Calculated properties

When an O atom (bonded to 3 Ga; 3.84 Å from the defect) at interstitial H (charge -1; as H on metal; nearest metals Ga at 1.5 Å, Ga at 2.5 Å, Ga at 2.8 Å, Ga at 3.0 Å and Ga at 3.2 Å) in amorphous Ga2O3 is calculated with HSE06 on r2SCAN geometries (remark: such values missed their lab check; a learned potential made the glass; usually not the lowest form at this charge; includes a lasting rearrangement of the glass), the C_Q(¹⁷O) is 6.12 MHz. When an O atom (bonded to 1 In, 1 Ga and 1 Zn; to 1 Ga and 2 Zn without the defect; 2.45 Å from the defect) at interstitial H (charge +1; as a hydroxyl; nearest metals Ga at 2.5 Å, Ga at 2.5 Å, Zn at 2.6 Å, In at 2.7 Å and In at 2.7 Å) in a-InGaZnO (In:Ga:Zn = 2:1:2) is calculated with r2SCAN (remark: such values missed their lab check; a learned potential made the glass; includes a lasting rearrangement of the glass), the C_Q(¹⁷O) is 4.40 MHz and the quadrupole asymmetry parameter η is 0.12. When an O atom (bonded to 1 In and 2 Ga; 3.21 Å from the defect) at interstitial H (charge -1; as a hydroxyl; nearest metals Ga at 2.4 Å, In at 2.5 Å, In at 2.6 Å, Ga at 2.6 Å and Ga at 2.8 Å) in a-InGaO (In:Ga = 1:1) is calculated with HSE06 on r2SCAN geometries (remark: such values missed their lab check; a learned potential made the glass; it may ionize in a larger cell; metals trap two of the electrons, and in HSE06 such forms are almost never as stable as charge +1; includes a lasting rearrangement of the glass), the C_Q(¹⁷O) is 5.50 MHz. When an O atom (bonded to 1 In and 2 Ga; 3.91 Å from the defect) at interstitial H (charge -1; as a hydroxyl; nearest metals In at 2.6 Å, Ga at 2.8 Å, In at 2.9 Å, Ga at 3.0 Å and In at 3.1 Å) in a-InGaZnO (In:Ga:Zn = 2:3:1) is calculated with r2SCAN (remark: such values missed their lab check; a learned potential made the glass; metals trap two of the electrons, and in HSE06 such forms are almost never as stable as charge +1; includes a lasting rearrangement of the glass), the C_Q(¹⁷O) is 4.12 MHz and the quadrupole asymmetry parameter η is 0.37. When an O atom (bonded to 1 Ga and 2 Zn; 3.96 Å from the defect) at an O vacancy (charge +2; the missing O was bonded to 4 Zn; nearest metals Zn at 2.1 Å, Zn at 2.4 Å, Zn at 2.6 Å, Zn at 3.0 Å and Ga at 3.2 Å) in amorphous Ga-Zn oxide (Ga:Zn = 1:5) is calculated with HSE06 on r2SCAN geometries (remark: such values missed their lab check; a learned potential made the glass; includes a lasting rearrangement of the glass), the C_Q(¹⁷O) is 3.44 MHz. When an O atom (bonded to 3 Ga at 1.82 to 1.99 Å) in a-InGaO (In:Ga = 1:2) (quenched, defect-free, sample ID 4) is calculated with HSE06 on r2SCAN geometries (remark: such values missed their lab check; a learned potential made the glass), the C_Q(¹⁷O) is 5.60 MHz. When an O atom (bonded to 1 In and 2 Ga at 1.92 to 2.07 Å) in a-InGaZnO (In:Ga:Zn = 1:2:1) (quenched, defect-free, sample ID 8) is calculated with HSE06 on r2SCAN geometries (remark: such values missed their lab check; a learned potential made the glass), the C_Q(¹⁷O) is 5.53 MHz. We ran r2SCAN on an O atom (bonded to 2 In and 2 Zn at 1.90 to 2.21 Å) in a-InZnO (In:Zn = 1:1) (quenched, defect-free, sample ID 5) (remark: such values missed their lab check; a learned potential made the glass) and found that its C_Q(¹⁷O) is -1.31 MHz and its quadrupole asymmetry parameter η is 0.63. We ran HSE06 on r2SCAN geometries on an O atom (bonded to 3 Ga; 3.09 Å from the defect) at an O vacancy with one H 2.2 Å away (charge -1; as H on metal; the missing O was bonded to 2 Ga and 1 Zn; the metals nearest to the vacant site are Ga at 1.6 Å, Ga at 1.7 Å, Zn at 2.4 Å, Ga at 3.0 Å and Ga at 3.1 Å) in amorphous Ga-Zn oxide (Ga:Zn = 5:1) (remark: such values missed their lab check; a learned potential made the glass; metals trap two of the electrons) and found that its C_Q(¹⁷O) is 3.77 MHz. We ran HSE06 on r2SCAN geometries on an O atom (bonded to 1 In and 2 Ga at 1.83 to 2.23 Å) in a-InGaZnO (In:Ga:Zn = 1:4:1) (quenched, defect-free, sample ID 8) (remark: such values missed their lab check; a learned potential made the glass) and found that its C_Q(¹⁷O) is 5.82 MHz. We ran HSE06 on r2SCAN geometries on an O atom (bonded to 1 In, 1 Ga and 1 Zn; 3.08 Å from the defect) at an O vacancy (charge 0; the missing O was bonded to 1 In, 1 Ga and 1 Zn; nearest metals Ga at 1.7 Å, Zn at 1.7 Å, In at 2.2 Å, In at 3.0 Å and Zn at 3.3 Å) in a-InGaZnO (In:Ga:Zn = 2:1:3) (remark: such values missed their lab check; a learned potential made the glass; the sign means little, as η is near 1) and found that its C_Q(¹⁷O) is 5.65 MHz. When an O atom (bonded to 1 Ga and 3 Zn; 3.24 Å from the defect) at an O vacancy holding one H (charge +1; as H on metal; the missing O was bonded to 2 Ga and 1 Zn; nearest metals Ga at 1.6 Å, Ga at 2.0 Å, Zn at 2.5 Å, Zn at 3.1 Å and Zn at 3.3 Å) in a-GaZnO (Ga:Zn = 1:1) is calculated with r2SCAN (remark: such values missed their lab check; a learned potential made the glass), the C_Q(¹⁷O) is -3.97 MHz and the quadrupole asymmetry parameter η is 0.53. We ran LAK on r2SCAN geometries on an O atom (bonded to 3 In and 1 Zn; 3.09 Å from the defect) at an O vacancy holding two H (charge +2; as one H on metal and a hydroxyl; the missing O was bonded to 3 In; nearest metals In at 1.9 Å, In at 2.2 Å, In at 2.7 Å, In at 3.1 Å and In at 3.3 Å) in a-InZnO (In:Zn = 5:1) (remark: such values missed their lab check; a learned potential made the glass) and found that its C_Q(¹⁷O) is -1.43 MHz. When an O atom (bonded to 2 Ga and 1 Zn; 3.84 Å from the defect) at an O vacancy (charge +2; the missing O was bonded to 2 Ga and 1 Zn; nearest metals Ga at 1.9 Å, Zn at 2.6 Å, Ga at 2.6 Å, Ga at 3.3 Å and Zn at 3.4 Å) in amorphous In-Ga-Zn oxide (In:Ga:Zn = 1:3:2) is calculated with LAK on r2SCAN geometries (remark: such values missed their lab check; a learned potential made the glass; the sign means little, as η is near 1), the C_Q(¹⁷O) is -3.77 MHz. When an O atom (bonded to 1 In, 1 Ga and 1 Zn at 1.85 to 2.03 Å) in a-InGaZnO (In:Ga:Zn = 3:2:1) (quenched, defect-free, sample ID 6) is calculated with r2SCAN (remark: such values missed their lab check; a learned potential made the glass), the C_Q(¹⁷O) is 5.58 MHz and the quadrupole asymmetry parameter η is 0.33. We ran HSE06 on r2SCAN geometries on an O atom (bonded to 1 In and 3 Zn at 1.97 to 2.22 Å) in a-InZnO (In:Zn = 1:3) (quenched, defect-free, sample ID 5) (remark: such values missed their lab check; a learned potential made the glass) and found that its C_Q(¹⁷O) is -2.12 MHz.